DFT results

Measurements on unstrained PdCoO2 (delafossite, R-3m) find a = 2.83, c = 17.743 Å. When delafossite PdCoO2 (R-3m) (-1.5% uniaxial strain along [1-100]) is calculated with GGA-PBEsol, the lattice constant a is 2.786 Å, the lattice constant c is 17.68 Å, the density is 8.191 g/cm³, the mean distance to the nearest neighbour is 1.902 Å, the shortest distance from O to its first shell of neighbours is 1.875 Å and the longest distance from O to its first shell of neighbours is 1.984 Å.

When Hg2STe (R3m) is calculated with MACE-MPA-0 (machine-learned potential), the shear modulus (Hill average) is 13.07 GPa, the Young's modulus (Hill average) is 35.24 GPa, the elastic constant C11 is 59.40 GPa, the elastic constant C12 is 28.61 GPa, the elastic constant C13 is 26.17 GPa and the elastic constant C33 is 66.18 GPa.

When HfCrN2 (P4/mmm) is calculated with SevenNet-l3i5 (machine-learned potential) (remark: without LO-TO splitting), the highest zone-center phonon is 474 cm⁻¹.

Measurements on SnO2 (P42/mnm) find a band gap of 3.5 eV (n-type electrode). When SnO2 (P6222) is calculated with PBE0@PBE, the calculated band gap is 4.19 eV.

We ran r²SCAN on orthorhombic LuAlHfO5 (Amm2, No. 38) (pressure: 6 GPa) and found that its calculated band gap is 4.03 eV.

We ran GGA-PBE on alpha-lithium aluminate (R-3m, No. 166) and found that its hole mass (harmonic mean over directions) is 1.790 m_e.

When Ti2CN (R-3m) is calculated with GGA-PBEsol, the density of states within about 0.2 eV of the Fermi level is 0.335 states/eV per atom and the mean Fermi velocity is 5.959 10⁵ m/s.

We ran PBEsol+D4 on a 2D sheet of GaHO2 and found that its lowest optical phonon at the zone centre (negative if imaginary) is 69.37 cm⁻¹.

When trigonal Ni2In3 (P-3m1, No. 164) is calculated with GGA-PBEsol, the density of states within about 0.2 eV of the Fermi level is 0.370 states/eV per atom.

We ran GGA-PBEsol on monoclinic Ta2WMo2 (C2/m, No. 12) ((001) biaxial strain, ε_∥ = +1.5%, ε_⊥ = 0) and found that its mean distance to the nearest neighbour is 2.770 Å, its shortest distance from Mo to its first shell of neighbours is 2.764 Å and its longest distance from Mo to its first shell of neighbours is 2.797 Å.

We ran PET-OMat-S (machine-learned potential) on tetragonal SRO (I4/mcm, No. 140) ((001) biaxial strain, ε = +0.75%) and found that its energy relative to the unstrained cell is 1.051 meV/atom and its mean in-plane stress, positive in tension is 1.767 GPa.

We ran HSE on orthorhombic Ti2N2ClBr (Pmm2, No. 25) ((001) biaxial strain, ε = -0.75%) and found that its calculated smallest direct gap is 1.581 eV.

We ran PET-OMAD-S (machine-learned potential) on hexagonal NaZn2 (P6/mmm, No. 191) and found that its shear modulus (Hill average) is 19.81 GPa, its Young's modulus (Hill average) is 49.63 GPa, its elastic constant C11 is 85.44 GPa, its elastic constant C12 is 17.06 GPa, its elastic constant C13 is 24.07 GPa and its elastic constant C33 is 31.51 GPa.

We ran GGA-PBEsol on Fe2PtNi5 (Pmmm) (-3.6% biaxial strain in the (100) plane) and found that its volume is 10.9 Å³ per atom.

We ran B3PW91 on cubic Sn3PbTe4 (Pm-3m, No. 221) and found that its calculated band gap is 0.00 eV.

We ran GGA-PBE on TiHfCN (R3m) (+3% uniaxial strain along [0001]) and found that its density of states within about 0.2 eV of the Fermi level is 0.305 states/eV per atom, its mean Fermi velocity is 6.618 10⁵ m/s, its energy relative to the unstrained cell is 13.03 meV/atom and its uniaxial stress, positive in tension is 12.57 GPa.